Task: estimate the r2SCAN+rVV10 result for TaAs in I41md, #109.
Answer: E_f -0.66 eV atom⁻¹